Compound  Symmetry  Method  Reflectivity (450 nm) [%]  Reflectivity (550 nm) [%]  Reflectivity (633 nm) [%]  Reflectivity (650 nm) [%]
AgAu<sub>4</sub>In  Cmmm  r2SCAN  56  79  83  83
Ba<sub>2</sub>Se<sub>5</sub>V  Cm  r²SCAN+rVV10  32  33  30  30
Au<sub>2</sub>InPt  I-4m2  r2SCAN  51  51  50  51
Ag<sub>4</sub>AuY<sub>5</sub>  P4/mmm  r2SCAN  32  39  52  55
Zr4InSnC2  P-6m2  r2SCAN  46  49  50  50
AsFr<sub>3</sub>Tl  Cmcm  r²SCAN+rVV10  32  26  28  29
PSbSc<sub>2</sub>  R-3m  r2SCAN  45  40  37  37
C<sub>3</sub>GaTa<sub>4</sub>  P6<sub>3</sub>/mmc  r2SCAN  55  59  56  56